{"compound": "CdGeNBi", "space_group": "P3m1", "method": "PET-OMat-S (machine-learned potential)", "bulk modulus [GPa]": 47}
{"compound": "Sr2ZrSnO6", "space_group": "Amm2", "method": "MACE-MPA-0 (machine-learned potential)", "bulk modulus [GPa]": 134}
{"compound": "Ga2PAs", "space_group": "Pmn21", "system": "on the lattice of In2PAs", "method": "PBEsol", "bulk modulus [GPa]": 21}
{"compound": "La2GeBr2", "space_group": "R-3m", "method": "LDA", "bulk modulus [GPa]": 29}